First-principles data

When ZrBa2S4 in I4/mmm is calculated with HSE06 + spin-orbit coupling, the equilibrium electron-hole pair density of the undoped crystal at 900 K is 3.8e+16 cm⁻³.

When MgAs2O4 in P42/mbc is calculated with r2SCAN meta-GGA, the ε_inf is 3.60, the ionic dielectric constant is 4.43, the n is 1.90, the birefringence Δn is 0.184, the reflectance R (hν < E_g) is 0.096 and the electronic part of the polarisability (α_el) is 10.9 Å³ per formula unit.